Calculated properties

Task: estimate the DFT (r2SCAN) result for Al-doped wurtzite ZnO with Al on 4.17% of cation sites and charge-compensating vacancies on 2.08% of cation sites (zero stress, single Zn45Al2O48 SQS, monodomain state) (remark: not checked against measurements).
Answer: stiffness matrix element C11 201 GPa, stiffness matrix element C12 120 GPa, stiffness matrix element C13 105 GPa, stiffness matrix element C33 209 GPa and stiffness matrix element C44 38 GPa

Task: estimate the r2SCAN with half a core hole result for an O atom (neighbours Ga at 1.86 Å (which has 4 O), Ga at 1.87 Å (3 O), In at 2.27 Å (6 O); 2.2 Å from the defect) at an O vacancy (charge 0; the missing O was bonded to 1 In and 2 Ga; nearest metals Ga at 1.2 Å, In at 2.2 Å, Ga at 2.6 Å, Ga at 2.8 Å and Ga at 3.5 Å) in amorphous indium gallium oxide with an atomic In:Ga ratio of 1:2 (1 eV line broadening, absolute energy scale set by the measured peak of ZnO) (remark: not checked against measurements; a learned potential made the glass).
Answer: absolute height of the 1st of 4 peaks in the oxygen K-edge absorption spectrum 1.05 Mb, cross section at the 2nd of 4 maxima in the O K-edge NEXAFS 1.09 Mb, O K-edge absorption cross section at the 3rd of 4 peaks 0.98 Mb and O K-edge XAS intensity at the top of peak 4 of 4 (as a cross section) 0.83 Mb

Task: estimate the optB88-vdW//rev-vdW-DF2 result for the decomposition of SiFI3* into SiI3* and F* over Ni/Si-terminated NiSi(010) (lattice constants ordered b < a < c) (remark: the same calculation in rev-vdW-DF2 missed its lab check; it probably has a faster way to split; only an estimate, as no saddle converged; a reactant or product has no intact minimum).
Answer: TS energy vs. gas-phase reactant -1.03 eV

Task: estimate the r2SCAN with HSE06 band edges result for Si-site Hf in silicon carbodiimide nitride (space group Aea2) (remark: may be too deep; the carriers may be the host's own; a charge may not be stable).
Answer: zero-phonon line (ZPL) for hole capture at q = -2 4.51 eV, lattice relaxation energy for hole capture by the -2 charge state 2.51 eV, avg. phonon energy (h⁺ capture at q = -2) 45 meV, classical nonradiative hole-trapping barrier (defect charge -2 before capture) 0.40 eV and luminescence band width at 300 K for capture of a hole by the defect with charge -2 0.95 eV

Task: estimate the PBEsol on r2SCAN+rVV10 geometries result for a zero-bias junction of FE Hf0.5Zr0.5O2(001) (Pca2_1) with O-terminated RuO2(100) on both sides (8 cation planes thick, ordered alloy, rutile RuO2 strained to fit the film, abrupt single-domain model, polarization counted from cubic fluorite, with 1/2 O removed and 1/2 F added for each outermost cation at its top interface) (remark: not checked against measurements; an electrode reconstructed; sensitive to spin).
Answer: change in mean electron barrier of both interfaces on polarization reversal (P_up − P_down) 0.32 eV

Task: estimate the PBEsol at r2SCAN's lattice result for a pair made of a vacant Si site and Si-site P in zircon (ZrSiO4) (Cs geometry, charge q = -3).
Answer: mean separation of the defect's phosphorus atom from 4 neighbouring oxygen atoms 1.546 angstrom

Q: What does rev-vdW-DF2//r2SCAN+rVV10 give for the removal of one surface atom as Au(g) on initially unpassivated gold (100) surface with sulfur adsorbed to an areal density of 5.9 atoms/nm² (1.34 nm² slab cell) (remark: not checked against measurements; a rebuilt layer, which a real surface needn't reach; an upper bound)?
A: The removal energy of the most easily removed site found, with surface species providing any ligands is 3.77 eV.

Q: What does DFT (r2SCAN) give for NiAl3 (space group Pnma) (cementite-type structure, axes c < a < b, in tension along [010], other stresses relaxed)?
A: The volumetric strain at a tensile strain of 1% is 0.4 %, the volumetric strain at a tensile strain of 2.5% is 1.2 %, the volumetric strain at a tensile strain of 5% is 2.4 %, the volumetric strain at a tensile strain of 7.5% is 3.3 % and the volumetric strain at a tensile strain of 10% is 4.0 %.

Q: What does HISS give for Ti-site Os in tetragonal STO (spin magnetic moments of 2 and 3 μB in charge states +2 and +1, respectively) (remark: depends on the cell's size; may include a distortion of the host itself; from an extrapolated curve; such barriers missed their lab check, and real ones can be far lower)?
A: The hole capture barrier E_b (classical, CCD, initial charge state q = +1) is 0.06 eV.

Q: What does DFT (r2SCAN) give for an O atom (bonded to 3 In and 1 Ga; 3.87 Å from the defect) at interstitial H (charge -1; as H on metal; nearest metals In at 1.8 Å, In at 1.8 Å, Ga at 3.0 Å, Ga at 3.1 Å and In at 3.3 Å) in amorphous indium gallium oxide with an atomic In:Ga ratio of 2:1 (remark: not checked against measurements; a learned potential made the glass; usually not the lowest form at this charge; without the cell's charged background, about 0.2 eV higher per unit of positive charge; with the core hole its sign may differ)?
A: The initial-state chemical shift of the O 1s binding energy from its mean in the defect-free film is -0.28 eV and the O 1s binding energy shift in the initial-state approximation, relative to the same atom without the defect is 0.14 eV.

Q: What does HSE06 on r2SCAN geometries give for a Ga atom (with a share of the trapped electrons; neighbours O at 1.87, 1.89 and 1.89 Å; nearest metal Ga at 2.41 Å; 3.21 Å from the defect) at interstitial H (charge -1; as a hydroxyl; nearest metals Ga at 2.4 Å, Ga at 2.6 Å, Ga at 2.6 Å, Ga at 2.7 Å and Ga at 2.8 Å) in Ga2O3 with an amorphous structure (remark: such values missed their lab check; a learned potential made the glass; metals trap two of the electrons; includes a lasting rearrangement of the glass)?
A: The C_Q(⁷¹Ga) is -23.4 MHz and the asymmetry η_Q of the quadrupole coupling tensor is 0.54.

Q: What does LAK ΔSCF on r2SCAN geometries give for a hydroxyl's O at interstitial H (charge -1; with two electrons trapped on metals) in a-InGaZnO4 cooled at a rate of 270 × 10¹² K/s (remark: a learned potential made the glass; some sites may ionize in a larger cell; some sites aren't minima in HSE06; most sites include a lasting rearrangement of the glass; most sites are probably less stable than at charge +1)?
A: The dispersion (1 s.d.) of oxygen 1s core-level shifts among 34 sites is 0.53 eV.

Q: What does hybrid DFT (HSE06) give for Si on Hf's site next to Ti on Hf's site in HfO2 (space group Pca21) (charge -3, spin 3/2, about C1 symmetry, nucleus: O with 3 Hf at 2.07 to 2.18 Å, 4.56 Å from the atom with the most spin) (remark: a state with opposed spins is lower; the ground state is unsure; the electron may be partly the host's own)?
A: The ¹⁷O principal hyperfine coupling constant (smallest in magnitude) is -6.68 MHz, the ¹⁷O HFC principal value A_ii (second largest in magnitude) is -6.83 MHz, the principal component of A(¹⁷O) with the largest absolute value is -9.97 MHz and the A_iso^core(¹⁷O) is 0.65 MHz.

Q: What does harmonic transition-state theory on r2SCAN+rVV10//rev-vdW-DF2 give for the reaction Rh(CH2CHCH2)(CO)2* → Rh(CH2CHCH2)(CO)* + CO* on Al/Rh-terminated RhAl(110) precovered with 15.8 Rh per nm² (1.01 nm² cell) (remark: the same calculation in rev-vdW-DF2 missed its lab check on clean surfaces' barriers; may be too fast, as any rise to the separated fragments isn't counted)?
A: The base-10 logarithm of the reactive sticking coefficient at 300 °C is 0.0.

Task: estimate the DD-PBE0 result for fluorine substituting for oxygen in amorphous indium gallium zinc oxide (In:Ga:Zn = 10:1:1) (on the site of a host O formerly bound to In (2.15 Å), In (2.15 Å), In (2.21 Å) and In (2.21 Å)) (remark: a learned potential made the glass; not checked against measurements; one site in one model).
Answer: Fermi level, counted upwards from the conduction band minimum, at which the ion takes two electrons and parts into a neutral O vacancy and a distant ion (charge +1) 0.50 eV

Q: What does DFT (r2SCAN) give for an In atom (bonded to 5 O; 3.41 Å from the defect) at an O vacancy (charge +2; the missing O was bonded to 1 In, 1 Ga and 1 Zn; nearest metals Zn at 1.8 Å, Ga at 2.0 Å, In at 2.6 Å, In at 3.3 Å and In at 3.4 Å) in a-In–Ga–Zn–O with cation ratio In:Ga:Zn = 3:1:2 (remark: not checked against measurements; a learned potential made the glass; the structure isn't a minimum in HSE06; without the cell's charged background, about 0.2 eV higher per unit of positive charge; with the core hole its sign may differ)?
A: The initial-state chemical shift of the In 1s binding energy from its mean in the defect-free film is 0.39 eV and the In 1s binding energy shift in the initial-state approximation, relative to the same atom without the defect is -0.02 eV.

Task: estimate the RPBE//rev-vdW-DF2 result for the surface step Zr(C2H4)F3* → ZrF3* + C2H4* on Al-terminated ZrAl3(110) with the D0₂₃ structure (remark: this method puts whole depositions too far uphill).
Answer: ΔE of reaction with adsorbates at infinite separation 0.29 eV

Task: estimate the r2SCAN+rVV10 result for rocksalt-structured ZnS with substitutional Ca at a cation fraction of 41.7% (fully relaxed, single Zn28Ca20S48 SQS) (remark: this method missed its lab check).
Answer: energy relative to the wurtzite phase 40.1 meV per formula unit

Task: estimate the HSE06 on r2SCAN geometries result for an O atom (bonded to 2 In and 2 Ga; 3.30 Å from the defect) at interstitial H (charge +1; as a hydroxyl; nearest metals Ga at 2.3 Å, Ga at 2.5 Å, In at 2.7 Å, In at 2.8 Å and Ga at 3.3 Å) in amorphous indium gallium oxide with an atomic In:Ga ratio of 1:1 (remark: such values missed their lab check; a learned potential made the glass; includes a lasting rearrangement of the glass).
Answer: electric quadrupole coupling constant C_Q of the O-17 nucleus 2.97 MHz

Q: What does r2SCAN+rVV10//rev-vdW-DF2 give for adsorbed AlI3 → adsorbed AlI2 + adsorbed I on Al/Ni-terminated NiAl(110) bearing 2.4 acac ligands per nm² (1.64 nm² cell, acac: acetylacetonate) (remark: the same calculation in rev-vdW-DF2 missed its lab check on clean surfaces' barriers; it may split as it lands; the saddle has no imaginary mode on a rigid slab; DFT didn't follow the whole path)?
A: The forward barrier E_a,fwd, referenced to the adsorbed reactant is 0.02 eV.

Task: estimate the optB88-vdW on rev-vdW-DF2 geometries result for an ordered monolayer of the alkene C12H7F17 (Ge-H* + R-CH=CH2 → Ge-CH2CH2R*, R = 1H,1H,2H,2H-perfluorodecyl) on Ge(111):H (1 H per topmost Ge) (remark: not checked against measurements; a small difference, which magnifies errors).
Answer: reaction energy ΔE_r per molecule inserted into the monolayer (from 2.41 to 2.89 molecules/nm², negative if downhill) -3.2 eV and reaction energy ΔE_r per molecule inserted into the monolayer (from 2.89 to 3.61 molecules/nm², negative if downhill) -2.5 eV

Q: What does DFT (r2SCAN) give for O_i defect in amorphous Ga-Zn oxide, cation ratio Ga:Zn = 1:1 (site hosting a peroxide anion at net defect charge 0, cation–O distances 1.93 Å (Ga) and 2.02 Å (Zn) for one atom, 1.96 and 1.96 Å (both Zn) for the other) (remark: a learned potential made the glass; not checked against measurements, and a related check on crystals missed; the RPA puts such levels lower in energy; one site in one model; may include the glass's own relaxation)?
A: The (0/-2) thermodynamic transition level below the conduction band edge is 1.20 eV.

Task: estimate the DFT (r2SCAN) result for an extra N atom in amorphous Ta50N32O18 (in one cell, at the highest saddle of the easiest endless path, with nearby atoms Ta 1.98, Ta 2.03, Ta 2.08, Ta 2.13 Å away, without zero-point energy) (remark: not checked against measurements; an unconverged hop may be higher; exchange with the host's own atoms wasn't searched, and may be easier; for H in metallic glasses such barriers are mostly above the measured ones; a learned potential made the glass).
Answer: permeability activation energy E_Φ per atom referenced to N2(g) 0.11 eV

Task: estimate the HSE06 (relaxed in HSE06) + transition-state theory with r2SCAN prefactors result for an O vacancy in amorphous In-Ga-Zn oxide (In:Ga:Zn = 2:1:3) (162-atom sample no. 7) (remark: a learned potential made the glass; not checked against measurements).
Answer: log10 of the diffusion pre-exponential factor D_0 in cm²/s, charge state +2, 100 to 400 °C -1.0